{"compound": "clean (110) facet of W", "system": "reaction MoCp2H2 → C10H11Mo* + H* (by C-H scission; MoCp2H2 = bis(cyclopentadienyl)dihydridomolybdenum) at a full inhibitor layer of acetylacetone (enol) (bound by Hacac → C5H7O2* + ½ H2; 2.7 per nm²), 1.48 nm² periodic slab, gas held at 10 Pa", "method": "transition-state theory on r²SCAN+rVV10", "remark": "not checked against measurements; assumes that the H is carried off; the inhibitors move aside, over an unknown barrier; with estimated vibrations", "log10 of the net rate per site in s⁻¹, ignoring competing reactions (150 °C)": -22.6, "log10 of the net rate per site in s⁻¹, ignoring competing reactions (250 °C)": -18.5, "log10 of the net rate per site in s⁻¹, ignoring competing reactions (350 °C)": -15.6}